Calculated properties

formula, space group, case, theory, remark, result
CHOH* dissociation into CH* and OH* on the Al/Ni-terminated NiAl(110) surface, -, -, harmonic transition-state theory on optB88-vdW//rev-vdW-DF2, the same calculation in rev-vdW-DF2 missed its lab check on barriers, "base-10 logarithm of the forward reaction rate constant in s⁻¹ at 200 °C 10.6; base-10 logarithm of the forward reaction rate constant in s⁻¹ at 300 °C 11.1; base-10 logarithm of the forward reaction rate constant in s⁻¹ at 400 °C 11.5; log₁₀(k_−1/s⁻¹), reverse step, per site with θ = 1 for each reacting adsorbate, T = 300 °C -0.8"
gas-phase dissociation InH2(tBu)⁻ → InH(tBu)⁻ + H, -, -, ωB97M-V//ωB97X-D3(BJ), not checked against measurements, dissociation energy D_0 2.15 eV
Si2N2O, Cmc21, "vacancy of N next to interstitial H, charge -1, spin 1/2, about C1 symmetry, nucleus: Si with 1 H at 1.54 Å, 1 O at 1.66 Å and 2 N at 1.78 to 1.81 Å, with the most spin", HSE06, this charge is never the stable one; the isotropic part lacks core polarization, weakest principal silicon-29 hyperfine coupling -305 MHz; ²⁹Si A-tensor principal component of second-largest magnitude -311 MHz; largest-magnitude principal value of the ²⁹Si hyperfine tensor -381 MHz
the gas-phase reaction Hf(NH2)4 → Hf(NH2)3 + NH2, -, -, a collision-limit estimate on PBE0-D3(BJ), not checked against measurements, upper bound on log10(k∞/s⁻¹) at 200 °C -28.8; upper bound on log10(k∞/s⁻¹) at 300 °C -20.7; upper bound on log10(k∞/s⁻¹) at 400 °C -15.0